Relaxed structures from a DFT study of the reaction GeH4(g) + H* → GeH3* + H2(g) (exchange with a surface group; the molecule's Ge atom gives one of its own H atoms to the leaving group, and takes the surface's) at a surface N atom on H-covered AlN(000-1); H on three top atoms in four

They can include metastable forms, forms that only their symmetry keeps from distorting, and reference structures, such as a clean host or a free molecule. Many lattices were held, and may come from another functional. Learned potentials proposed many of the starting structures, and made any amorphous part.

A slab (48 Al, 1 Ge, 31 H and 51 N atoms), relaxed in r2SCAN+rVV10 with the first 45 atoms held:
131
Lattice="10.7519 0 0 -5.3759 9.3114 0 0 0 30" pbc="T T F"
H 0.842 0.057 6
H 2.317 0.795 6
H 7.594 2.252 6
H 6.218 3.161 6
H 7.692 3.899 6
H 2.218 5.356 6
H 0.842 6.265 6
H 2.317 7.003 6
H -3.158 8.459 6
N 1.792 0 6.337
N 7.168 3.104 6.337
N 1.792 6.208 6.337
H 7.168 0 6.707
H -0.896 1.552 6.707
H 4.48 1.552 6.707
H 1.792 3.104 6.707
H -0.896 4.656 6.707
H 4.48 4.656 6.707
H -3.584 6.208 6.707
H -0.896 7.76 6.707
H 4.48 7.76 6.707
Al 1.792 0 8.287
Al 7.168 0 8.287
Al -0.896 1.552 8.287
Al 4.48 1.552 8.287
Al 1.792 3.104 8.287
Al 7.168 3.104 8.287
Al -0.896 4.656 8.287
Al 4.48 4.656 8.287
Al -3.584 6.208 8.287
Al 1.792 6.208 8.287
Al -0.896 7.76 8.287
Al 4.48 7.76 8.287
N 3.584 0 8.875
N 8.96 0 8.875
N 0.896 1.552 8.875
N 6.272 1.552 8.875
N -1.792 3.104 8.875
N 3.584 3.104 8.875
N 0.896 4.656 8.875
N 6.272 4.656 8.875
N -1.792 6.208 8.875
N 3.584 6.208 8.875
N -4.48 7.76 8.875
N 0.896 7.76 8.875
Al 8.959 0 10.748
Al 3.584 3.104 10.748
Al -1.792 6.208 10.748
Al 3.578 0 10.763
Al 0.899 1.547 10.763
Al 6.275 1.557 10.763
Al 8.954 3.104 10.764
Al 0.899 4.661 10.764
Al 6.275 4.65 10.764
Al 3.578 6.208 10.764
Al -4.477 7.764 10.763
Al 0.899 7.754 10.763
N 1.792 0 11.393
N 7.168 0 11.369
N -0.897 1.551 11.369
N 4.48 1.552 11.368
N 1.792 3.104 11.368
N 7.168 3.104 11.394
N -0.896 4.656 11.37
N 4.48 4.655 11.37
N -3.583 6.208 11.369
N 1.792 6.208 11.394
N -0.896 7.759 11.368
N 4.48 7.76 11.369
Al 7.157 0 13.245
Al 4.486 1.544 13.243
Al -0.892 1.561 13.245
Al 1.782 3.105 13.244
Al -0.891 4.647 13.246
Al 4.485 4.665 13.246
Al 7.158 6.207 13.245
Al -0.89 7.768 13.244
Al 4.484 7.75 13.245
Al 1.791 0 13.289
Al 7.168 3.104 13.293
Al 1.792 6.208 13.293
N 3.6 0 13.871
N 8.96 0 13.875
N 6.263 1.538 13.873
N 0.887 1.566 13.872
N -1.775 3.104 13.875
N 3.584 3.104 13.873
N 0.888 4.641 13.874
N 6.264 4.67 13.875
N -1.792 6.208 13.875
N 3.6 6.208 13.875
N 6.263 7.745 13.874
N 0.887 7.774 13.874
Al 8.959 0 15.734
Al 3.584 3.104 15.732
Al -1.792 6.208 15.734
Al 3.52 0 15.758
Al 0.928 1.496 15.759
Al 6.304 1.609 15.764
Al 8.894 3.104 15.767
Al 6.305 4.598 15.767
Al 0.929 4.713 15.766
Al 3.517 6.208 15.767
Al 0.928 7.703 15.765
Al -4.448 7.815 15.762
N 1.793 0.001 16.305
N 7.166 0 16.332
N -0.894 1.552 16.333
N 4.48 1.551 16.33
N 1.791 3.103 16.33
N 7.168 3.103 16.306
N -0.895 4.655 16.333
N 4.48 4.657 16.332
N -3.585 6.209 16.335
N 1.791 6.208 16.306
N -0.897 7.762 16.333
N 4.481 7.76 16.335
H 7.179 0.001 17.356
H 9.853 1.543 17.357
H 4.473 1.559 17.353
H 1.802 3.101 17.354
H 4.474 4.645 17.356
H -0.901 4.667 17.357
H -3.574 6.206 17.358
H -0.902 7.754 17.357
H 4.474 7.769 17.358
H 3.253 0.002 18.973
H 1.056 1.226 18.984
H -4.28 8.025 18.951
Ge -3.575 9.286 19.427
H -3.578 9.267 20.967

A slab (48 Al, 1 Ge, 31 H and 51 N atoms), relaxed in r2SCAN+rVV10 with the first 45 atoms held:
131
Lattice="10.7519 0 0 -5.3759 9.3114 0 0 0 30" pbc="T T F"
H 0.842 0.057 6
H 2.317 0.795 6
H 7.594 2.252 6
H 6.218 3.161 6
H 7.692 3.899 6
H 2.218 5.356 6
H 0.842 6.265 6
H 2.317 7.003 6
H -3.158 8.459 6
N 1.792 0 6.337
N 7.168 3.104 6.337
N 1.792 6.208 6.337
H 7.168 0 6.707
H -0.896 1.552 6.707
H 4.48 1.552 6.707
H 1.792 3.104 6.707
H -0.896 4.656 6.707
H 4.48 4.656 6.707
H -3.584 6.208 6.707
H -0.896 7.76 6.707
H 4.48 7.76 6.707
Al 1.792 0 8.287
Al 7.168 0 8.287
Al -0.896 1.552 8.287
Al 4.48 1.552 8.287
Al 1.792 3.104 8.287
Al 7.168 3.104 8.287
Al -0.896 4.656 8.287
Al 4.48 4.656 8.287
Al -3.584 6.208 8.287
Al 1.792 6.208 8.287
Al -0.896 7.76 8.287
Al 4.48 7.76 8.287
N 3.584 0 8.875
N 8.96 0 8.875
N 0.896 1.552 8.875
N 6.272 1.552 8.875
N -1.792 3.104 8.875
N 3.584 3.104 8.875
N 0.896 4.656 8.875
N 6.272 4.656 8.875
N -1.792 6.208 8.875
N 3.584 6.208 8.875
N -4.48 7.76 8.875
N 0.896 7.76 8.875
Al 8.959 0 10.748
Al 3.584 3.103 10.748
Al -1.792 6.207 10.748
Al 3.581 0 10.759
Al 0.897 1.549 10.759
Al 6.275 1.557 10.764
Al 8.954 3.104 10.765
Al 6.275 4.649 10.764
Al 0.899 4.661 10.764
Al 3.577 6.207 10.764
Al -4.479 7.762 10.759
Al 0.899 7.754 10.764
N 1.792 0 11.381
N 7.168 0 11.37
N -0.895 1.551 11.372
N 4.478 1.55 11.371
N 1.791 3.102 11.371
N 7.168 3.103 11.397
N -0.897 4.656 11.37
N 4.48 4.655 11.369
N -3.584 6.208 11.37
N 1.792 6.207 11.396
N -0.898 7.76 11.371
N 4.48 7.76 11.37
Al 7.155 0 13.246
Al 4.484 1.546 13.247
Al -0.894 1.557 13.248
Al 1.785 3.104 13.247
Al -0.89 4.644 13.247
Al 4.486 4.666 13.245
Al 7.162 6.204 13.245
Al -0.893 7.765 13.247
Al 4.48 7.752 13.245
Al 1.792 0 13.263
Al 7.168 3.103 13.298
Al 1.791 6.207 13.298
N 8.957 -0.001 13.877
N 6.26 1.535 13.874
N 0.894 1.552 13.878
N -1.772 3.101 13.876
N 3.585 3.106 13.872
N 0.888 4.637 13.875
N 6.264 4.673 13.874
N -1.791 6.205 13.876
N 3.603 6.209 13.874
N 0.883 7.775 13.874
N 6.27 7.756 13.87
N -1.791 9.31 13.878
Al 3.588 3.111 15.733
Al -1.789 6.199 15.739
Al -4.471 7.777 15.744
Al 3.574 9.31 15.74
Al 3.555 0.004 15.758
Al 0.913 1.53 15.758
Al 6.302 1.609 15.77
Al 8.895 3.101 15.771
Al 6.306 4.597 15.771
Al 0.93 4.712 15.771
Al 3.516 6.207 15.77
Al 0.926 7.702 15.768
N 7.16 0 16.335
N -0.894 1.546 16.333
N 4.477 1.556 16.322
N 1.797 3.104 16.322
N 7.169 3.102 16.297
N -0.893 4.649 16.336
N 4.483 4.661 16.333
N -3.583 6.208 16.326
N 1.79 6.209 16.297
N -0.902 7.759 16.33
N 4.479 7.761 16.326
N -3.588 9.305 16.323
H 4.437 1.536 17.347
H 1.8 3.058 17.346
H -0.877 1.541 17.357
H 4.474 4.646 17.357
H -0.898 4.659 17.361
H -3.594 6.243 17.352
H -0.911 7.768 17.354
H 4.515 7.769 17.351
H 1.794 9.31 17.36
Ge -3.687 9.144 18.376
H 3.239 0.189 18.589
H 1.245 1.361 18.581
H 2.352 1.014 21.299
H 1.871 0.453 21.392

A slab (48 Al, 1 Ge, 31 H and 51 N atoms), relaxed in r2SCAN+rVV10 with the first 45 atoms held:
131
Lattice="10.7519 0 0 -5.3759 9.3114 0 0 0 30" pbc="T T F"
H 0.842 0.057 6
H 2.317 0.795 6
H 7.594 2.252 6
H 6.218 3.161 6
H 7.692 3.899 6
H 2.218 5.356 6
H 0.842 6.265 6
H 2.317 7.003 6
H -3.158 8.459 6
N 1.792 0 6.337
N 7.168 3.104 6.337
N 1.792 6.208 6.337
H 7.168 0 6.707
H -0.896 1.552 6.707
H 4.48 1.552 6.707
H 1.792 3.104 6.707
H -0.896 4.656 6.707
H 4.48 4.656 6.707
H -3.584 6.208 6.707
H -0.896 7.76 6.707
H 4.48 7.76 6.707
Al 1.792 0 8.287
Al 7.168 0 8.287
Al -0.896 1.552 8.287
Al 4.48 1.552 8.287
Al 1.792 3.104 8.287
Al 7.168 3.104 8.287
Al -0.896 4.656 8.287
Al 4.48 4.656 8.287
Al -3.584 6.208 8.287
Al 1.792 6.208 8.287
Al -0.896 7.76 8.287
Al 4.48 7.76 8.287
N 3.584 0 8.875
N 8.96 0 8.875
N 0.896 1.552 8.875
N 6.272 1.552 8.875
N -1.792 3.104 8.875
N 3.584 3.104 8.875
N 0.896 4.656 8.875
N 6.272 4.656 8.875
N -1.792 6.208 8.875
N 3.584 6.208 8.875
N -4.48 7.76 8.875
N 0.896 7.76 8.875
Al 8.96 0 10.748
Al 3.585 3.103 10.747
Al -1.792 6.208 10.747
Al 3.578 0 10.764
Al 0.899 1.546 10.764
Al 6.275 1.557 10.764
Al 8.953 3.103 10.763
Al 0.898 4.658 10.759
Al 6.276 4.65 10.764
Al 3.581 6.208 10.759
Al -4.476 7.765 10.764
Al 0.898 7.757 10.759
N 1.793 0 11.397
N -0.896 1.551 11.369
N 4.48 1.552 11.37
N 1.793 3.105 11.37
N 7.168 3.104 11.396
N -0.895 4.656 11.37
N 4.479 4.656 11.371
N -3.583 6.207 11.37
N 1.793 6.208 11.381
N -0.894 7.759 11.372
N 4.479 7.758 11.372
N 1.792 9.31 11.371
Al 7.161 0 13.247
Al 4.487 1.541 13.246
Al -0.89 1.563 13.245
Al 1.786 3.101 13.244
Al -0.895 4.649 13.245
Al 4.484 4.661 13.246
Al 7.156 6.208 13.246
Al -0.892 7.765 13.249
Al 4.485 7.754 13.247
Al 1.793 -0.001 13.298
Al 7.168 3.103 13.296
Al 1.792 6.208 13.263
N 8.962 0.002 13.872
N 6.264 1.534 13.874
N 0.888 1.569 13.873
N -1.773 3.105 13.874
N 3.586 3.102 13.876
N 0.895 4.652 13.868
N 6.261 4.671 13.874
N -1.794 6.207 13.877
N 3.586 6.207 13.877
N 6.262 7.743 13.875
N 0.896 7.76 13.879
N -1.771 9.309 13.875
Al 8.966 0.007 15.734
Al 3.589 3.097 15.739
Al 0.907 4.672 15.742
Al -1.799 6.207 15.74
Al 3.521 0 15.769
Al 0.931 1.493 15.769
Al 6.307 1.608 15.769
Al 8.893 3.104 15.769
Al 6.304 4.6 15.767
Al 3.56 6.211 15.756
Al 0.914 7.738 15.76
Al -4.446 7.817 15.771
N 1.795 0 16.297
N 7.174 0.001 16.324
N 4.485 1.547 16.336
N -0.892 1.558 16.333
N 1.794 3.104 16.323
N 7.167 3.105 16.3
N -0.895 4.657 16.324
N 4.476 4.656 16.332
N 1.791 6.201 16.317
N 7.162 6.207 16.337
N -0.894 7.756 16.33
N 4.479 7.764 16.321
H 1.782 3.143 17.348
H -0.855 4.666 17.349
H 4.438 7.744 17.346
H 1.799 9.27 17.348
H 9.852 1.544 17.357
H 4.478 1.56 17.36
H 4.471 4.661 17.357
H -3.58 6.206 17.361
H -0.875 7.753 17.355
Ge 1.682 6.033 18.366
H 3.205 6.481 18.601
H 1.138 7.532 18.563
H 6.124 3.385 18.741
H 5.719 3.514 19.36

A slab (48 Al, 1 Ge, 31 H and 51 N atoms), relaxed in r2SCAN+rVV10 with the first 45 atoms held:
131
Lattice="10.7519 0 0 -5.3759 9.3114 0 0 0 30" pbc="T T F"
H 0.842 0.057 6
H 2.317 0.795 6
H 7.594 2.252 6
H 6.218 3.161 6
H 7.692 3.899 6
H 2.218 5.356 6
H 0.842 6.265 6
H 2.317 7.003 6
H -3.158 8.459 6
N 1.792 0 6.337
N 7.168 3.104 6.337
N 1.792 6.208 6.337
H 7.168 0 6.707
H -0.896 1.552 6.707
H 4.48 1.552 6.707
H 1.792 3.104 6.707
H -0.896 4.656 6.707
H 4.48 4.656 6.707
H -3.584 6.208 6.707
H -0.896 7.76 6.707
H 4.48 7.76 6.707
Al 1.792 0 8.287
Al 7.168 0 8.287
Al -0.896 1.552 8.287
Al 4.48 1.552 8.287
Al 1.792 3.104 8.287
Al 7.168 3.104 8.287
Al -0.896 4.656 8.287
Al 4.48 4.656 8.287
Al -3.584 6.208 8.287
Al 1.792 6.208 8.287
Al -0.896 7.76 8.287
Al 4.48 7.76 8.287
N 3.584 0 8.875
N 8.96 0 8.875
N 0.896 1.552 8.875
N 6.272 1.552 8.875
N -1.792 3.104 8.875
N 3.584 3.104 8.875
N 0.896 4.656 8.875
N 6.272 4.656 8.875
N -1.792 6.208 8.875
N 3.584 6.208 8.875
N -4.48 7.76 8.875
N 0.896 7.76 8.875
Al 8.96 0 10.747
Al 3.584 3.104 10.747
Al -1.792 6.208 10.747
Al 3.578 0.001 10.763
Al 0.9 1.547 10.763
Al 6.275 1.557 10.763
Al 8.954 3.104 10.763
Al 0.899 4.661 10.763
Al 6.275 4.65 10.763
Al 3.578 6.207 10.763
Al -4.477 7.765 10.763
Al 0.899 7.754 10.762
N 1.792 0.001 11.396
N 7.168 0 11.368
N -0.896 1.552 11.369
N 4.479 1.553 11.369
N 1.793 3.104 11.371
N 7.168 3.104 11.393
N -0.896 4.656 11.369
N 4.479 4.654 11.371
N -3.583 6.208 11.368
N 1.792 6.207 11.394
N -0.896 7.76 11.368
N 4.48 7.76 11.368
Al 7.158 0 13.243
Al 4.484 1.544 13.245
Al -0.892 1.562 13.244
Al 1.782 3.104 13.246
Al -0.891 4.647 13.244
Al 4.485 4.664 13.247
Al 7.157 6.208 13.243
Al -0.89 7.769 13.243
Al 4.485 7.751 13.243
Al 1.793 0 13.294
Al 7.168 3.104 13.29
Al 1.793 6.208 13.292
N 3.602 0 13.872
N 8.96 0.001 13.872
N 6.264 1.538 13.87
N 0.888 1.569 13.875
N -1.776 3.104 13.873
N 3.581 3.104 13.88
N 0.888 4.641 13.875
N 6.264 4.67 13.871
N -1.792 6.209 13.87
N 3.601 6.208 13.873
N 6.264 7.745 13.873
N 0.889 7.773 13.874
Al 8.96 0.001 15.73
Al 3.577 3.104 15.74
Al -1.792 6.209 15.728
Al 3.521 -0.001 15.762
Al 0.93 1.498 15.763
Al 6.302 1.608 15.759
Al 8.892 3.105 15.763
Al 6.304 4.599 15.761
Al 0.929 4.711 15.762
Al 3.521 6.209 15.764
Al 0.93 7.701 15.765
Al -4.446 7.819 15.764
N 1.795 0.003 16.299
N 7.167 0.001 16.33
N -0.895 1.555 16.332
N 4.479 1.551 16.332
N 7.166 3.103 16.305
N -0.897 4.655 16.326
N 4.481 4.658 16.329
N -3.585 6.208 16.33
N 1.795 6.205 16.304
N -0.894 7.759 16.33
N 4.481 7.761 16.332
N 1.788 3.105 16.386
H -0.904 4.675 17.349
H 7.178 0.004 17.354
H 9.846 1.534 17.355
H 4.487 1.563 17.355
H 4.481 4.641 17.352
H -3.569 6.206 17.354
H -0.903 7.747 17.354
H 4.472 7.772 17.356
Ge 1.778 3.113 18.256
H 6.566 2.378 18.73
H 1.219 1.788 18.778
H 3.21 3.284 18.785
H 0.926 4.277 18.77
H 6.314 2.085 19.376

A slab (48 Al, 1 Ge, 31 H and 51 N atoms), relaxed in r2SCAN+rVV10 with the first 45 atoms held:
131
Lattice="10.7519 0 0 -5.3759 9.3114 0 0 0 30" pbc="T T F"
H 0.842 0.057 6
H 2.317 0.795 6
H 7.594 2.252 6
H 6.218 3.161 6
H 7.692 3.899 6
H 2.218 5.356 6
H 0.842 6.265 6
H 2.317 7.003 6
H -3.158 8.459 6
N 1.792 0 6.337
N 7.168 3.104 6.337
N 1.792 6.208 6.337
H 7.168 0 6.707
H -0.896 1.552 6.707
H 4.48 1.552 6.707
H 1.792 3.104 6.707
H -0.896 4.656 6.707
H 4.48 4.656 6.707
H -3.584 6.208 6.707
H -0.896 7.76 6.707
H 4.48 7.76 6.707
Al 1.792 0 8.287
Al 7.168 0 8.287
Al -0.896 1.552 8.287
Al 4.48 1.552 8.287
Al 1.792 3.104 8.287
Al 7.168 3.104 8.287
Al -0.896 4.656 8.287
Al 4.48 4.656 8.287
Al -3.584 6.208 8.287
Al 1.792 6.208 8.287
Al -0.896 7.76 8.287
Al 4.48 7.76 8.287
N 3.584 0 8.875
N 8.96 0 8.875
N 0.896 1.552 8.875
N 6.272 1.552 8.875
N -1.792 3.104 8.875
N 3.584 3.104 8.875
N 0.896 4.656 8.875
N 6.272 4.656 8.875
N -1.792 6.208 8.875
N 3.584 6.208 8.875
N -4.48 7.76 8.875
N 0.896 7.76 8.875
Al 8.96 0 10.748
Al 3.585 3.103 10.747
Al -1.792 6.208 10.747
Al 3.578 0 10.763
Al 0.899 1.547 10.763
Al 6.275 1.557 10.763
Al 8.954 3.104 10.763
Al 0.899 4.661 10.763
Al 6.275 4.65 10.764
Al 3.578 6.208 10.763
Al -4.476 7.765 10.763
Al 0.899 7.755 10.763
N 1.792 0 11.394
N 7.169 0 11.37
N -0.896 1.552 11.37
N 4.48 1.552 11.369
N 1.793 3.104 11.369
N 7.168 3.104 11.394
N -0.896 4.656 11.369
N 4.48 4.655 11.369
N -3.583 6.208 11.37
N 1.792 6.208 11.393
N -0.896 7.759 11.369
N 4.48 7.76 11.37
Al 7.158 0.001 13.245
Al 4.486 1.543 13.245
Al -0.89 1.561 13.247
Al 1.782 3.104 13.245
Al -0.891 4.647 13.245
Al 4.486 4.664 13.245
Al 7.158 6.208 13.246
Al -0.891 7.769 13.245
Al 4.486 7.751 13.245
Al 1.792 0 13.294
Al 7.169 3.105 13.293
Al 1.793 6.208 13.29
N 3.601 0 13.874
N 8.96 0 13.875
N 6.264 1.538 13.874
N 0.888 1.567 13.876
N -1.775 3.104 13.876
N 3.584 3.104 13.875
N 0.889 4.642 13.873
N 6.264 4.67 13.875
N -1.791 6.208 13.875
N 3.6 6.208 13.874
N 6.264 7.746 13.876
N 0.888 7.774 13.873
Al 8.961 0.001 15.733
Al 3.585 3.103 15.734
Al -1.792 6.208 15.733
Al 3.518 0 15.766
Al 0.93 1.495 15.768
Al 6.305 1.61 15.766
Al 8.894 3.104 15.768
Al 6.306 4.599 15.767
Al 0.929 4.712 15.762
Al 3.52 6.208 15.763
Al 0.928 7.705 15.762
Al -4.446 7.818 15.767
N 1.793 0 16.31
N 7.168 0 16.331
N -0.895 1.553 16.334
N 4.481 1.551 16.334
N 1.791 3.105 16.333
N 7.168 3.104 16.31
N -0.894 4.656 16.333
N 4.48 4.657 16.334
N -3.585 6.208 16.334
N 1.792 6.208 16.308
N -0.894 7.76 16.332
N 4.48 7.759 16.333
H 7.179 0.003 17.355
H 9.849 1.539 17.358
H 4.476 1.561 17.358
H 1.803 3.107 17.357
H 4.475 4.646 17.357
H -0.899 4.667 17.357
H -3.57 6.208 17.358
H -0.901 7.751 17.356
H 4.475 7.771 17.357
H 1.036 7.609 18.942
H 3.231 6.395 19.026
H 1.075 5.102 19.09
Ge 1.778 6.394 19.48
H 1.769 6.496 21.015

A slab (48 Al, 1 Ge, 31 H and 51 N atoms), relaxed in r2SCAN+rVV10 with the first 45 atoms held:
131
Lattice="10.7519 0 0 -5.3759 9.3114 0 0 0 30" pbc="T T F"
H 0.842 0.057 6
H 2.317 0.795 6
H 7.594 2.252 6
H 6.218 3.161 6
H 7.692 3.899 6
H 2.218 5.356 6
H 0.842 6.265 6
H 2.317 7.003 6
H -3.158 8.459 6
N 1.792 0 6.337
N 7.168 3.104 6.337
N 1.792 6.208 6.337
H 7.168 0 6.707
H -0.896 1.552 6.707
H 4.48 1.552 6.707
H 1.792 3.104 6.707
H -0.896 4.656 6.707
H 4.48 4.656 6.707
H -3.584 6.208 6.707
H -0.896 7.76 6.707
H 4.48 7.76 6.707
Al 1.792 0 8.287
Al 7.168 0 8.287
Al -0.896 1.552 8.287
Al 4.48 1.552 8.287
Al 1.792 3.104 8.287
Al 7.168 3.104 8.287
Al -0.896 4.656 8.287
Al 4.48 4.656 8.287
Al -3.584 6.208 8.287
Al 1.792 6.208 8.287
Al -0.896 7.76 8.287
Al 4.48 7.76 8.287
N 3.584 0 8.875
N 8.96 0 8.875
N 0.896 1.552 8.875
N 6.272 1.552 8.875
N -1.792 3.104 8.875
N 3.584 3.104 8.875
N 0.896 4.656 8.875
N 6.272 4.656 8.875
N -1.792 6.208 8.875
N 3.584 6.208 8.875
N -4.48 7.76 8.875
N 0.896 7.76 8.875
Al 8.961 -0.001 10.747
Al 3.584 3.104 10.747
Al -1.792 6.207 10.747
Al 3.578 0 10.762
Al 0.899 1.547 10.762
Al 6.276 1.557 10.762
Al 8.954 3.104 10.762
Al 0.899 4.661 10.762
Al 6.276 4.651 10.763
Al 3.578 6.208 10.762
Al -4.477 7.764 10.762
Al 0.9 7.754 10.762
N 1.792 0 11.393
N 7.169 0 11.369
N -0.896 1.551 11.369
N 4.48 1.552 11.367
N 1.793 3.104 11.368
N 7.169 3.104 11.393
N -0.896 4.656 11.368
N 4.48 4.656 11.368
N -3.583 6.208 11.369
N 1.792 6.208 11.393
N -0.896 7.759 11.368
N 4.48 7.76 11.37
Al 7.158 0 13.244
Al 4.486 1.543 13.243
Al -0.891 1.561 13.245
Al 1.782 3.104 13.243
Al -0.89 4.647 13.244
Al 4.486 4.665 13.243
Al 7.158 6.208 13.245
Al -0.89 7.769 13.243
Al 4.486 7.751 13.245
Al 1.792 0 13.29
Al 7.169 3.105 13.29
Al 1.793 6.208 13.29
N 3.6 0 13.872
N 8.96 0 13.874
N 6.265 1.538 13.871
N 0.888 1.565 13.873
N -1.775 3.104 13.875
N 3.585 3.104 13.87
N 0.888 4.643 13.871
N 6.264 4.67 13.874
N -1.791 6.208 13.873
N 3.601 6.208 13.874
N 6.264 7.746 13.876
N 0.888 7.774 13.874
Al 8.961 0 15.732
Al 3.585 3.104 15.728
Al -1.791 6.207 15.73
Al 3.519 0 15.763
Al 0.931 1.494 15.764
Al 6.307 1.609 15.761
Al 8.894 3.104 15.766
Al 6.306 4.598 15.766
Al 0.93 4.714 15.761
Al 3.518 6.207 15.766
Al 0.93 7.702 15.765
Al -4.445 7.818 15.767
N 1.794 0 16.313
N 7.168 0 16.331
N -0.894 1.553 16.332
N 4.483 1.55 16.323
N 1.791 3.105 16.325
N 7.169 3.103 16.31
N -0.894 4.655 16.331
N 4.481 4.656 16.331
N -3.584 6.207 16.333
N 1.792 6.207 16.31
N -0.895 7.76 16.332
N 4.481 7.759 16.333
H 4.484 1.564 17.346
H 1.794 3.116 17.348
H 7.181 0.003 17.355
H 9.851 1.539 17.356
H 4.472 4.639 17.354
H -0.898 4.669 17.355
H -3.567 6.206 17.357
H -0.903 7.748 17.355
H 4.472 7.771 17.357
H 2.74 1.34 19.166
H 4.589 3 19.317
H 2.239 3.745 19.562
Ge 3.216 2.612 19.859
H 3.307 2.402 21.363

A slab (48 Al, 1 Ge, 31 H and 51 N atoms), relaxed in r2SCAN+rVV10 with the first 45 atoms held:
131
Lattice="10.7519 0 0 -5.3759 9.3114 0 0 0 30" pbc="T T F"
H 0.842 0.057 6
H 2.317 0.795 6
H 7.594 2.252 6
H 6.218 3.161 6
H 7.692 3.899 6
H 2.218 5.356 6
H 0.842 6.265 6
H 2.317 7.003 6
H -3.158 8.459 6
N 1.792 0 6.337
N 7.168 3.104 6.337
N 1.792 6.208 6.337
H 7.168 0 6.707
H -0.896 1.552 6.707
H 4.48 1.552 6.707
H 1.792 3.104 6.707
H -0.896 4.656 6.707
H 4.48 4.656 6.707
H -3.584 6.208 6.707
H -0.896 7.76 6.707
H 4.48 7.76 6.707
Al 1.792 0 8.287
Al 7.168 0 8.287
Al -0.896 1.552 8.287
Al 4.48 1.552 8.287
Al 1.792 3.104 8.287
Al 7.168 3.104 8.287
Al -0.896 4.656 8.287
Al 4.48 4.656 8.287
Al -3.584 6.208 8.287
Al 1.792 6.208 8.287
Al -0.896 7.76 8.287
Al 4.48 7.76 8.287
N 3.584 0 8.875
N 8.96 0 8.875
N 0.896 1.552 8.875
N 6.272 1.552 8.875
N -1.792 3.104 8.875
N 3.584 3.104 8.875
N 0.896 4.656 8.875
N 6.272 4.656 8.875
N -1.792 6.208 8.875
N 3.584 6.208 8.875
N -4.48 7.76 8.875
N 0.896 7.76 8.875
Al 8.96 0 10.747
Al 3.584 3.104 10.747
Al -1.792 6.208 10.747
Al 3.578 0 10.762
Al 0.899 1.547 10.763
Al 6.275 1.558 10.763
Al 8.954 3.104 10.763
Al 0.899 4.661 10.762
Al 6.275 4.651 10.763
Al 3.578 6.208 10.763
Al -4.477 7.765 10.763
Al 0.899 7.754 10.762
N 1.792 0 11.394
N 7.168 0 11.369
N -0.896 1.552 11.37
N 4.48 1.552 11.369
N 1.793 3.104 11.369
N 7.168 3.104 11.394
N -0.896 4.656 11.369
N 4.48 4.655 11.369
N -3.584 6.208 11.37
N 1.792 6.208 11.393
N -0.896 7.759 11.368
N 4.48 7.76 11.37
Al 7.157 0.001 13.244
Al 4.485 1.543 13.244
Al -0.891 1.561 13.246
Al 1.782 3.103 13.244
Al -0.892 4.647 13.244
Al 4.485 4.664 13.245
Al 7.157 6.208 13.245
Al -0.892 7.769 13.243
Al 4.485 7.751 13.245
Al 1.791 0 13.292
Al 7.168 3.104 13.292
Al 1.792 6.208 13.289
N 3.6 0 13.873
N 8.959 0 13.874
N 6.264 1.538 13.875
N 0.887 1.566 13.875
N -1.776 3.104 13.875
N 3.584 3.104 13.874
N 0.888 4.642 13.872
N 6.263 4.67 13.875
N -1.792 6.208 13.873
N 3.6 6.208 13.873
N 6.263 7.746 13.875
N 0.888 7.774 13.872
Al 8.959 0.001 15.732
Al 3.584 3.104 15.732
Al -1.793 6.208 15.731
Al 3.518 0.001 15.764
Al 0.929 1.495 15.766
Al 6.305 1.609 15.766
Al 8.893 3.104 15.767
Al 6.305 4.599 15.767
Al 0.928 4.711 15.76
Al 3.52 6.208 15.762
Al 0.927 7.705 15.76
Al -4.447 7.818 15.766
N 1.792 0.001 16.309
N -0.896 1.553 16.333
N 4.48 1.551 16.332
N 1.79 3.105 16.332
N 7.167 3.104 16.31
N -0.895 4.656 16.331
N 4.479 4.657 16.332
N -3.585 6.208 16.333
N 1.791 6.208 16.306
N -0.895 7.761 16.33
N 4.479 7.759 16.332
N 1.79 9.31 16.332
H 7.177 -0.001 17.356
H 9.848 1.539 17.357
H 4.472 1.564 17.356
H 1.802 3.104 17.356
H 4.475 4.645 17.356
H -0.902 4.667 17.355
H -3.57 6.209 17.357
H -0.903 7.751 17.353
H 4.475 7.77 17.356
H 1.181 4.949 19.034
H 3.324 6.258 18.961
H 1.117 7.461 19.018
Ge 1.888 6.227 19.464
H 1.939 6.239 21.001
